Computed values

trigonal NiPt in P3m1, (11-20) facet, 4.0 Å thick film
functional: HSE06
calculated bandgap: 0.00 eV
measured: bulk Pt0.5Ni0.5 (alloy, disordered fcc, Fm-3m): band gap 0 eV (a metal, no gap)

tetragonal Cu8Sn in I4/mmm
functional: EV93
calculated bandgap: 0.00 eV

hexagonal BaPdAs in P-6m2, (11-20) facet, 6.5 Å thick film
functional: HISS
calculated bandgap: 0.00 eV

HfTiNbSn, slab model of the (110) surface, approximately 12 Å thick, with In on the outermost Sn sites
functional: HSE06
calculated bandgap: 0.00 eV

tetragonal Ni3Fe in P4/nmm, (100) facet, 7.3 Å thick film
functional: PBEsol
calculated bandgap: 0.00 eV

monoclinic V8Mo4Cr in C2/m
functional: r2SCAN+rVV10
calculated bandgap: 0.00 eV

monoclinic HfZrMoO6 in Cm
functional: vdW-DF-C09
calculated bandgap: 0.00 eV

Sr2Sc2O5 in C2/m, (010) surface, 8.2 Å film
functional: HSE06
calculated bandgap: 4.08 eV

monoclinic ordered SnS0.2Se0.8 in C2/m, (100) facet, 6.0 Å thick film
functional: HSE12
calculated bandgap: 1.25 eV

monoclinic Au3Al3SeS5 in Cm
functional: PBEsol
calculated bandgap: 1.34 eV

rhombohedral Li2HfCl6 in R-3, 2D form, 1 ML
functional: r2SCAN+D3(BJ)
calculated bandgap: 4.77 eV

tetragonal PrCo2B2 in I4/mmm
functional: PBEsol+DMFT
remark: 4f levels left out
calculated bandgap: 0.00 eV

Ag3AsSe4 in Pmn21
functional: evGW0@r2SCAN
calculated bandgap: 0.80 eV

trigonal KFeMo2O8 in P-3m1, (10-10) facet, 4.9 Å thick film
functional: HSE06
remark: doubtful: the cell's symmetry or starting geometry may have kept it from a lower structure
calculated bandgap: 2.20 eV

monoclinic LaHS2 in P2_1/m, (110) facet, 10.1 Å thick film
functional: HSEsol
calculated bandgap: 3.42 eV

CrTiHfN3 in P3m1, (11-20) surface, 6.1 Å film
functional: r2SCAN
remark: not the ground state
calculated bandgap: 0.00 eV

orthorhombic Y6Rh5Cu in Cmmm, (010) facet, 21.5 Å thick film
functional: r2SCAN
calculated bandgap: 0.00 eV

Cu4GaTe5 in R3m, (11-20) surface, 8.3 Å film
functional: r2SCAN+SOC
calculated bandgap: 0.00 eV

monoclinic AgBO2 in C2/c, (100) facet, 8.7 Å thick film
functional: TASK
calculated bandgap: 2.43 eV

monoclinic TlAuI6 in C2/m, (100) facet, 14.4 Å thick film
functional: PBEsol
calculated bandgap: 0.45 eV

tetragonal BaYCo4P4 in P4/mmm, (101) facet, 3.5 Å thick film
functional: HSE06
calculated bandgap: 0.00 eV

Mg2LaZn4 in I4/mmm, (100) surface, 10.4 Å film
functional: HISS+SOC
calculated bandgap: 0.00 eV

tetragonal SrGa6 in P4/nbm
functional: HSE06
calculated bandgap: 0.00 eV

NaPoSe2 in I41/amd, (110) surface, 8.4 Å film
functional: HSE06
calculated bandgap: 0.70 eV

tetragonal BaIr2GaSn in P4/nmm, (100) facet, 8.9 Å thick film
functional: vdW-DF3-opt1
calculated bandgap: 0.00 eV

LaNi2GeN in Cmcm
functional: PBEsol+DMFT
calculated bandgap: 0.00 eV

trigonal AlNbCN in P3m1, (11-20) facet, 4.8 Å thick film
functional: HSE06
calculated bandgap: 0.00 eV

hexagonal Sc2SnN in P6_3/mmc
functional: HSE06
calculated bandgap: 0.00 eV

trigonal Na2ThAs2 in P-3m1, (10-11) facet, 10.3 Å thick film
functional: HSE06
calculated bandgap: 0.54 eV

tetragonal In2TeS4 in I4/m, (100) facet, 10.9 Å thick film
functional: HISS+SOC
calculated bandgap: 2.76 eV

Ta6Mo, slab model of the (10-11) surface, thickness ≈ 8 Å, indexed as {653} in the underlying cubic cell, V substituted for the outermost Ta
functional: HSE12s
calculated bandgap: 0.00 eV

orthorhombic ZnInNO in Pmc2_1, (010) facet, 5.8 Å thick film
functional: evGW0@r2SCAN
remark: doubtful: the cells may differ in a second way, such as a distortion that only some of them made, so their differences needn't come from the stated change
calculated bandgap: 2.72 eV